crystal  case  functional  remark  result
glassy Si–Al–O–N (24 at.% Si, 14.1 at.% Al, 47 at.% O and 14.8 at.% N)  -  r²SCAN+rVV10  a learned potential made the glass  electronic dielectric constant 2.75; static relative permittivity 6.24
glassy Al–Zn–Si–O (24.3 at.% Al, 15.8 at.% Zn, 2.6 at.% Si and 57.4 at.% O)  -  r²SCAN+rVV10  a learned potential made the glass  mass density ρ<sub>m</sub> 3.846 g/cm³; Young's modulus 122.170 GPa; average coordination number of the cations 4.348; average nearest-neighbor bond length 1.858 Å; energy of formation -2.667 eV/atom
glassy TiO<sub>2</sub>  Ti-site Zn  hybrid DFT (HSE06)  this method missed its lab check; a learned potential made the glass  1σ site-to-site variation in the vertical trap level above E<sub>V</sub>, charge state change -1 to -2 0.37 eV; 1σ site-to-site variation in the vertical trap level above E<sub>V</sub>, charge state change -2 to -1 0.13 eV
amorphous As5Se67Te28  -  r²SCAN+rVV10  a learned potential made the glass  dens. 4.80 g/cm³
glassy Hf–Lu–Zr–O (12.4 at.% Hf, 12 at.% Lu, 11 at.% Zr and 64.7 at.% O)  -  r²SCAN+rVV10  a learned potential made the glass  isochoric specific heat capacity from harmonic phonons at 500 K 0.355 J g⁻¹ K⁻¹; isochoric specific heat capacity from harmonic phonons at 600 K 0.366 J g⁻¹ K⁻¹
glassy Si–O–Pb (19.4 at.% Si, 59.7 at.% O and 21 at.% Pb)  -  r²SCAN+rVV10  a learned potential made the glass  isochoric specific heat capacity from harmonic phonons at 100 K 0.158 J g⁻¹ K⁻¹; isochoric specific heat capacity from harmonic phonons at 150 K 0.209 J g⁻¹ K⁻¹; isochoric specific heat capacity from harmonic phonons at 200 K 0.248 J g⁻¹ K⁻¹; isochoric specific heat capacity from harmonic phonons at 250 K 0.280 J g⁻¹ K⁻¹; isochoric specific heat capacity from harmonic phonons at 300 K 0.305 J g⁻¹ K⁻¹; isochoric specific heat capacity from harmonic phonons at 400 K 0.341 J g⁻¹ K⁻¹
glassy Si–B–O–N (24.6 at.% Si, 16.4 at.% B, 29.5 at.% O and 29.5 at.% N)  -  r²SCAN+rVV10  a learned potential made the glass  isochoric specific heat capacity from harmonic phonons at 100 K 0.220 J g⁻¹ K⁻¹; isochoric specific heat capacity from harmonic phonons at 150 K 0.375 J g⁻¹ K⁻¹; isochoric specific heat capacity from harmonic phonons at 200 K 0.519 J g⁻¹ K⁻¹; isochoric specific heat capacity from harmonic phonons at 250 K 0.646 J g⁻¹ K⁻¹; isochoric specific heat capacity from harmonic phonons at 300 K 0.756 J g⁻¹ K⁻¹; isochoric specific heat capacity from harmonic phonons at 400 K 0.931 J g⁻¹ K⁻¹
glassy Zr–Al–Y–O (18.5 at.% Zr, 10.9 at.% Al, 6.9 at.% Y and 63.7 at.% O)  -  r²SCAN+rVV10  a learned potential made the glass  isochoric specific heat capacity from harmonic phonons at 100 K 0.183 J g⁻¹ K⁻¹; isochoric specific heat capacity from harmonic phonons at 150 K 0.296 J g⁻¹ K⁻¹; isochoric specific heat capacity from harmonic phonons at 200 K 0.387 J g⁻¹ K⁻¹; isochoric specific heat capacity from harmonic phonons at 250 K 0.456 J g⁻¹ K⁻¹; isochoric specific heat capacity from harmonic phonons at 300 K 0.506 J g⁻¹ K⁻¹; isochoric specific heat capacity from harmonic phonons at 400 K 0.571 J g⁻¹ K⁻¹
glassy Al–Si–B–O–N (27 at.% Al, 9.1 at.% Si, 7.4 at.% B, 30 at.% O and 26.6 at.% N)  -  r²SCAN+rVV10  a learned potential made the glass  longitudinal sound velocity 8.66 km/s; shear wave velocity 4.83 km/s
glassy Hf–Zr–Lu–Si–O (25.9 at.% Hf, 4.4 at.% Zr, 1.7 at.% Lu, 1.7 at.% Si and 66.4 at.% O)  -  DFT (r2SCAN)  a learned potential made the glass  static relative permittivity 18.909
glassy GeSiTeS (atomic ratio Ge:Si:Te:S = 12:26:9:53)  -  DFT (r2SCAN)  a learned potential made the glass  static relative permittivity 7.156
glassy Al–Sr–Si–O (26.6 at.% Al, 11.2 at.% Sr, 3.7 at.% Si and 58.5 at.% O)  -  r²SCAN+rVV10  a learned potential made the glass  300 K min. thermal conductivity (Cahill-Pohl) 1.0 W/(m·K); Cahill-Pohl minimum thermal conductivity at high temperature 1.2 W/(m·K); longitudinal sound velocity 5.88 km/s; shear wave velocity 3.23 km/s
glassy Al–Si–O (21.4 at.% Al, 15.5 at.% Si and 63.1 at.% O)  -  r²SCAN+rVV10  a learned potential made the glass  mass density ρ<sub>m</sub> 2.762 g/cm³; Young's modulus 112.987 GPa; average coordination number of the cations 4.335; average nearest-neighbor bond length 1.739 Å; energy of formation -3.067 eV/atom
glassy Zn–Sn–Al–O (25.4 at.% Zn, 13.6 at.% Sn, 3.4 at.% Al and 57.6 at.% O)  -  r²SCAN+rVV10  a learned potential made the glass; this method failed its lab check; its conductivities tend to be low  Allen-Feldman thermal conductivity at 300 K 0.791 W/(m·K); α(300 K) 0.304 mm²/s
glassy Si–B–Mg–Al–O (18.8 at.% Si, 8.3 at.% B, 6.8 at.% Mg, 3.8 at.% Al and 62.4 at.% O)  -  r²SCAN+rVV10  a learned potential made the glass  mean Born effective charge of aluminum 2.75 e; mean Born effective charge of boron 2.16 e; mean Born effective charge of magnesium 2.04 e; mean Born effective charge of oxygen -1.63 e; mean Born effective charge of silicon 3.16 e
glassy SbSeS (atomic ratio Sb:Se:S = 15:51:34)  -  r²SCAN+rVV10  a learned potential made the glass  isochoric specific heat capacity from harmonic phonons at 500 K 0.350 J g⁻¹ K⁻¹; isochoric specific heat capacity from harmonic phonons at 600 K 0.353 J g⁻¹ K⁻¹